Calculated properties

We ran DFT-r2SCAN on Pb substituting for Ge at an undissociated screw dislocation in Ge (space group Fd-3m) (Burgers vector 1/2⟨110⟩, line along ⟨110⟩, core structure: glide set, reconstructed with a double period, one defect per 16.1 Å of line) (remark: this method missed its lab check in Si; the clean core has a lower form, which was corrected for) and found that its binding energy to the dislocation (positive = attractive) at a Fermi level 0.05 eV above the VBM is 0.34 eV and its binding energy to the dislocation (positive = attractive) at a Fermi level 0.15 eV above the VBM is 0.34 eV.
When an O atom (neighbours Ga at 1.81 Å (which has 4 O), Ga at 1.92 Å (5 O), Ga at 2.09 Å (4 O); 2.53 Å from the defect) at an O vacancy with one H 3.0 Å away (charge -1; as H on metal; the missing O was bonded to 3 Ga; the metals nearest to the vacant site are Ga at 1.0 Å, Ga at 1.8 Å, Ga at 2.5 Å, Ga at 3.0 Å and Ga at 3.2 Å) in amorphous Ga2O3 is calculated with HSE06 on r2SCAN geometries (remark: such values missed their lab check; a learned potential made the glass; metals trap two of the electrons; includes a lasting rearrangement of the glass), the ¹⁷O C_Q is -4.36 MHz and the electric field gradient asymmetry parameter is 0.69.
We ran LAK on r2SCAN geometries on an O atom (bonded to 2 Ga and 1 Zn; to 2 Ga and 2 Zn without the defect; 2.71 Å from the defect) at interstitial H (charge -1; as a hydroxyl; nearest metals Ga at 2.5 Å, Ga at 2.5 Å, Ga at 2.7 Å, Ga at 2.9 Å and Zn at 2.9 Å) in amorphous 1:4:1 indium-gallium-zinc oxide (remark: such values missed their lab check; a learned potential made the glass; metals trap two of the electrons, and in HSE06 such forms are almost never as stable as charge +1; includes a lasting rearrangement of the glass) and found that its ¹⁷O C_Q is 5.38 MHz.
We ran DFT-PBEsol on Nb_4/θ-TaN(0001) with 1 ML NH occupying the next N sites (minimum-energy configuration found, non-reacted with the surface) (remark: the same calculation in r2SCAN+rVV10 missed its lab check; a larger cell may hold a lower, longer shape; rests on an intact structure that is metastable against reacting with the surface; an idealized termination) and found that its −E_form per atom of the adsorbed cluster, relative to isolated adatoms (positive = stable) is -0.11 eV, its E_(N−1) + E1 − EN (adsorbed clusters and isolated adatom) is 0.82 eV, its E_f/atom, referenced to the bulk metal is 1.91 eV and its binding energy relative to separate adsorbed clusters of 2 and 2 atoms (positive if bound) is 0.42 eV.
We ran DFT-HSE06 on Vac_B in zinc-blende BN (net spin moment: 3 μB for charge 0, 2 μB for charge -1) and found that its configuration-coordinate difference ΔQ between the q = 0 and q = -1 equilibrium geometries is 0.47 amu^½ Å and its maximum atomic displacement between charge states 0 and -1 is 0.06 Å.
We ran DFT-r2SCAN on an In atom (bonded to 6 O; 3.83 Å from the defect) at interstitial H (charge -1; as H on metal; nearest metals In at 1.7 Å, In at 2.3 Å, Ga at 3.0 Å, In at 3.1 Å and Ga at 3.1 Å) in amorphous oxide of In and Ga in the atomic ratio 1:2 (remark: such values missed their lab check, which had only other elements; a learned potential made the glass; usually not the lowest form at this charge) and found that its C_Q(¹¹⁵In) is -254 MHz and its electric field gradient asymmetry parameter is 0.22.
When Mn-substituted 4H-SiC (P63mc, 6.25% of C atoms replaced, dopant density 3.0×10²¹ cm⁻³) (neutral periodic dopants at a hexagonal site (4 Si neighbours), undoped r2SCAN lattice, m site symmetry, no spin-orbit) is calculated with DFT-r2SCAN (remark: not checked against measurements; another form is close in energy, and other methods may prefer it), the calculated mean energy of the fourth-lowest minority-spin impurity band in the gap (above the valence band edge) is 1.74 eV, the calculated bottom of the fourth-lowest minority-spin impurity band in the gap (above the valence band edge) is 1.38 eV, the calculated top of the fourth-lowest minority-spin impurity band in the gap (above the valence band edge) is 1.94 eV, the filling of the fourth-lowest minority-spin impurity band in the gap is 100 %, the share on Mn of the fourth-lowest minority-spin impurity band in the gap is 75 % and the share on Mn's neighbors of the fourth-lowest minority-spin impurity band in the gap is 9.0 %.
We ran r2SCAN+rVV10 on the band of the bend of NH bonded to three Ga (the higher in wavenumber of 2 such; one mode per cell) at the reacting site before the step N-H* + HfCl4 → N-HfCl3* + HCl on (NH2 + H)/GaN(10-10) at full coverage (one NH2 atop each surface Ga, one H atop each surface N) (slab model with a cell area of 1.0 nm²) and found that its harmonic normal-mode frequency is 1034 1/cm and its ν̃_harm with H replaced by ²H is 772 1/cm.
When the etch step (*Si)2(*SiH)CF + HF(g) → (*Si)2CHF + *SiHF (HF breaking the C-Si dimer bond; C in place of the reacting Si atom) on Si(100)-(2×1):H with one H per dimer atom (lateral cell size: 1.18 nm²) is calculated with HSE06-D3(BJ)//r2SCAN+rVV10 with a ωB97M-V cluster correction (remark: not checked against measurements), the ΔE_ads prior to reaction (< 0 when bound) is -0.35 eV.
When the (P_In + P_In) complex in zinc-blende InP (charge +1, spin 1/2, about C1 symmetry, nucleus: P with 3 P at 2.24 to 2.27 Å, part of the defect, 5.02 Å from the atom with the most spin) is calculated with PBEsol on HSE06 geometries (remark: this charge is never the stable one), the Voronoi spin population of the atom is 0.006 electrons.
We ran DFT-r2SCAN on the (Vac_O + Y_Al) complex in sapphire (Al2O3) (in the q = +2 charge state) (remark: such values missed their lab check) and found that its initial-state O 1s BE shift vs. pristine bulk (one atom, 1.6 Å from defect center) is 0.78 eV, its initial-state O 1s BE shift vs. pristine bulk (one atom, 2.0 Å from defect center) is 1.04 eV, its initial-state O 1s BE shift vs. pristine bulk (one atom, 2.2 Å from defect center) is 0.35 eV, its initial-state O 1s BE shift vs. pristine bulk (one atom, 2.5 Å from defect center) is 0.55 eV, its initial-state O 1s BE shift vs. pristine bulk (one atom, 2.6 Å from defect center) is -0.10 eV and its initial-state O 1s BE shift vs. pristine bulk (one atom, 2.8 Å from defect center) is 0.82 eV.
When the Ta dopant at a symmetric tilt grain boundary in bcc Mo (Σ17, boundary plane (530), rotation axis [001]) (solute concentration per unit boundary area: 1.15 nm⁻²) is calculated with DFT-r2SCAN (remark: this method missed its lab check), the minimum segregation energy over all sites, relative to the most stable bulk Mo site (negative if bound) is -0.10 eV.
We ran r2SCAN-D4/SMD//B3LYP-D4 with 12 explicit outer waters on the binding of H2PO4⁻ to [Mn(H2PO4)(H2O)5]⁺ in water to form [Mn(H2PO4)2(H2O)4] and H2O (ligand, in any protonation state: phosphate) (remark: the same calculation in ωB97M-V/SMD missed its lab check; the method's mean absolute error on like measurements is 2.9 log units) and found that its log10 of the stability constant at 25 °C is 0.5.
We ran DFT-HSE06 on W_Hf in HfZrO4 (space group Pc) (polar orthorhombic phase, Hf and Zr in alternate (001) planes, charge +1, spin 1/2, about C1 symmetry, nucleus: Hf with 7 O at 2.02 to 2.26 Å, 3.79 Å from the atom with the most spin) (remark: hardly checked against measurements for such a metal; the isotropic part lacks core polarization) and found that its ¹⁷⁷Hf Fermi contact hyperfine interaction is 1.88 MHz and its axial part (A∥ − A_iso)/2 of the ¹⁷⁷Hf hyperfine tensor is 0.22 MHz.
We ran binary-encounter-Bethe (BEB) theory on G0W0 levels//ωB97X-D3(BJ) on gaseous Ti(OH) (name: hydroxotitanium) (remark: not checked against measurements; a ground state's spin is unsure) and found that its total electron impact ionisation cross-section at 50 eV is 7.19 Å², its total electron impact ionisation cross-section at 70 eV is 7.40 Å², its total electron impact ionisation cross-section at 100 eV is 7.19 Å², its total electron impact ionisation cross-section at 200 eV is 5.82 Å², its total electron impact ionisation cross-section at 500 eV is 3.53 Å² and its total electron impact ionisation cross-section at 1000 eV is 2.17 Å².
We ran RPBE//rev-vdW-DF2 on SiH(CH3)3* dissociation to Si(CH3)3* + H* on CH3/Ru(0001) with 5.9 CH3 species/nm² (periodic surface cell of 1.02 square nanometres) (remark: any barrier to entering the layer is left out) and found that its transition-state energy referenced to the vapour-phase reactant is 1.16 eV.